- Al substituting for Ti at the (101) twin boundary in C54 TiSi2, most stable site, one solute atom per 0.80 nm², with a the shortest axis and c the longest: DFT-r2SCAN shortest Al-Si distance from the solute 2.53 Å, shortest Al-Ti distance from the solute 3.10 Å, Bader charge of the Al solute 1.87 e, Voronoi volume of the Al solute 14.7 Å³